DFT results

## zinc-blende gallium(III) antimonide (F4̄3m), point defect Si(Sb), sublattice concentration 1/16
PBE+D3(BJ) results
calculated maximum bandgap in the neighbourhood of the Fermi energy: 0.319 eV
calculated gap between the highest occupied and lowest unoccupied levels: 0.000 eV
experiment: undoped GaSb (ZnS type, F-43m): band gap = 0.7 eV (298 K)

## orthorhombic MgSiN2 (Pna21), (100) surface, 13.3 Å film
PET-OMat-S+D3(BJ) (machine-learned potential) results
surface energy per unit area: 2.34 J/m2

## zinc monosulfide (P4₂/mnm), neutral point defect Hᵢ, supercell size: 32 atoms
HSE06@PBE results
calculated maximum bandgap in the neighbourhood of the Fermi energy: 1.567 eV
calculated gap between the highest occupied and lowest unoccupied levels: 1.311 eV
total magnetic moment per cell: 1 μ_B
largest atomic spin magnetic moment: 0.209 μ_B
experiment: undoped ZnS (phase not stated): band gap = 3.54 eV (298 K)

## Ge1 Hf1 O8 Pb1 Si1 (P1̄)
SCAN results
average volume per atom: 10.8 Å³/atom

## BiAsSeTe2, sheet
rVV10 results
remark: doubtful: it includes the strain energy of another functional's geometry
enthalpy of formation: -0.03 eV atom⁻¹

## Ag1 Al3 (C2/m)
PBE results
D(E) averaged from about 0.4 eV below to about 0.4 eV above E_F: 0.376 states/eV per atom

## Fe1 Ni1 (1 0 0) surface (C2), 8.1 Å thick layer
PBEsol results
average nearest-neighbor distance: 2.424 Å
z_max − z_min of the slab's atomic positions: 6.176 Å
shortest interatomic distance: 2.403 Å

## ordered Sr₀.₅Ca₀.₅MgO₄ (P1̄)
PBE results
hole conductivity effective mass (directional harmonic mean): 1.397 m_0

## Ti2Nb2CN3 (Pmmm), V substituting for Ti (next to 6 N), 1 in 8
LDA results
remark: doubtful: it includes the strain energy of another functional's geometry
energy of substitution: 1.82 eV

## Mg1 Pb3 (112̄0) surface (P6̄m2), 7.0 Å thick layer
PBE results
remark: doubtful
D(E) averaged from about 0.2 eV below to about 0.2 eV above E_F: 0.516 states/eV per atom

## aluminium monoselenide (C2/m), atomically thin sheet, 2 ML
r2SCAN+D4 results
EA: 3.42 eV

## Ba1 Nb1 O6 Sr1 Ti1 (F4̄3m)
PBEsol results
mass density: 6.013 g/cc
average nearest-neighbor distance: 2.156 Å
lattice parameter a: 7.990 Å
mean interatomic distance between strontium and its 12 nearest neighbouring atoms: 2.825 Å
mean interatomic distance between barium and its 12 nearest neighbouring atoms: 2.825 Å